DFT results

Compound, Symmetry, System, Method, Remark, Result
tetragonal GaPdRhTi, I-4m2, "neutral Ti antisite on the Ga site (TiGa), 32-atom supercell", optB88-vdW, "doubtful: the average over energy may be far from the value at the Fermi level itself, and can even change the other way", density of states within about 0.4 eV of the Fermi level 0.585 states/eV per atom
tetragonal YMg3Ca2, P4/mmm, -, HSE06, -, density of states within about 0.4 eV of the Fermi level 0.744 states/eV per atom
monoclinic InCu3Au4, C2/m, -, TM, -, density of states within about 0.4 eV of the Fermi level 0.306 states/eV per atom
HfAu2In, Fm-3m, "Sn substituting for In, 1 in 8", r2SCAN+rVV10, -, density of states within about 0.4 eV of the Fermi level 0.325 states/eV per atom
rock-salt GaTe, Fm-3m, "P substituting for Te, 1 in 16", HSE06, -, density of states within about 0.4 eV of the Fermi level 0.335 states/eV per atom
orthorhombic MoB, -, "Au on the Mo site (AuMo), dopant: Au, 12.5%", PBEsol, -, density of states within about 0.4 eV of the Fermi level 0.432 states/eV per atom
Ag3Sn, I4/mmm, "Cd substituting for Ag (site 1 of 2), 1 in 24", PBEsol, -, density of states within about 0.4 eV of the Fermi level 0.306 states/eV per atom
trigonal Sn6Ru17FeSc12, P-31m, -, r2SCAN+rVV10, -, density of states within about 0.4 eV of the Fermi level 0.637 states/eV per atom; spin polarisation near the Fermi level -2.46 %; largest spin moment on one atom 2.840 μB
hexagonal Rh5W, P-62m, -, MS-PBEl, -, density of states within about 0.4 eV of the Fermi level 1.000 states/eV per atom
Ti5Te, Cmmm, "neutral O interstitial, 36-atom cell", PBEsol, -, density of states within about 0.4 eV of the Fermi level 1.234 states/eV per atom
orthorhombic IrMoSi, Pnma, -, PBEsol, -, density of states within about 0.4 eV of the Fermi level 0.711 states/eV per atom
tetragonal In2Pt9W, P4/mmm, -, AM05, -, density of states within about 0.4 eV of the Fermi level 0.539 states/eV per atom
monoclinic ZnTi8Sb2, C2/m, -, r2SCAN+D3(BJ), -, density of states within about 0.4 eV of the Fermi level 1.039 states/eV per atom
tetragonal MoW5Ta4, P4/mmm, "Ti on the Ta site (TiTa) (site 1 of 2), 1-in-16 replacement", r2SCAN+SOC, -, density of states within about 0.4 eV of the Fermi level 0.632 states/eV per atom
orthorhombic W2NbTiN4, Pmm2, "neutral W-site vacancy (VW) (site 1 of 2), 32-atom supercell", LDA, -, density of states within about 0.4 eV of the Fermi level 0.323 states/eV per atom
trigonal PdZrAs, P31m, -, BLYP, "doubtful: the average over energy may be far from the value at the Fermi level itself, and can even change the other way", density of states within about 0.4 eV of the Fermi level 0.607 states/eV per atom
tetragonal Fe2B, I4/mcm, "Pb substituting for Fe, 1 in 16", LDA, -, density of states within about 0.4 eV of the Fermi level 0.965 states/eV per atom; spin polarisation near the Fermi level -17.14 %; net spin moment of the cell 24.19 μB; largest spin moment on one atom 1.962 μB
trigonal Co2FeF6, P-31m, -, OFR2, "doubtful: the cells may differ in a second way, such as a distortion that only some of them made, so their differences needn't come from the stated change", density of states within about 0.4 eV of the Fermi level 0.597 states/eV per atom; spin polarisation near the Fermi level 5.62 %
trigonal Ta2Hf2SSe7, P3m1, -, HISS, -, density of states within about 0.4 eV of the Fermi level 0.290 states/eV per atom
ScHfZr6, P-6m2, -, rev-vdW-DF2, -, density of states within about 0.4 eV of the Fermi level 1.004 states/eV per atom
FeSi-type AlPd, -, "Sn on the Al site (SnAl), 1-in-16 replacement", r2SCAN, -, density of states within about 0.4 eV of the Fermi level 0.214 states/eV per atom
MgLa2Ni3Sb4, P-4m2, "neutral Ni-on-Sb antisite (site 3 of 3), 30-atom cell", r2SCAN+rVV10, -, density of states within about 0.4 eV of the Fermi level 0.445 states/eV per atom
tetragonal AuPt5Ca8, I-4, "Sc on the Ca site (ScCa) (3-fold site), 1-in-16 replacement", r2SCAN+SOC, -, density of states within about 0.4 eV of the Fermi level 0.433 states/eV per atom
orthorhombic EuLiPSe4, Ama2, "neutral P-site vacancy (VP), 28-atom supercell", r2SCAN, -, density of states within about 0.4 eV of the Fermi level 0.799 states/eV per atom; spin polarisation near the Fermi level 97.68 %; net spin moment of the cell 27 μB; largest spin moment on one atom 6.763 μB